First-principles data

HSE06 on r2SCAN geometries predicts that a Ga atom (bonded to 4 O at 1.82 to 1.88 Å) (the lower in coupling of 2 such) in amorphous InGaZnO4 of low density (5.24 g/cm³) (defect-free, quenched sample 3) (remark: such values missed their lab check; a learned potential made the glass) has a ⁷¹Ga QCC (C_Q) of 14.9 MHz.